Simulation summary

| compound | space group | case | functional | result |
|---|---|---|---|---|
| AgSe2O5 | C2/c | -1.5% biaxial strain in the (001) plane | r²SCAN+D3(BJ) | longest distance from Se to its first shell of neighbours 1.833 Å; strain normal to the (001) plane 1.245 % |
| AgSbF4 | #31 | - | DFT (PBEsol) | electron effective mass 0.61 electron masses |
| Pt2NiSi3 | #160 | (11-20) biaxial strain, ε = -2% | HISS | density of states within about 0.2 eV of the Fermi level 0.271 states/eV per atom; energy relative to the unstrained cell 7.572 meV/atom; mean in-plane stress, positive in tension -3.867 GPa |
| CoPtO4 | #109 | FM ordering | DFT (PBEsol) | magnetic moment 0.3 μB per atom |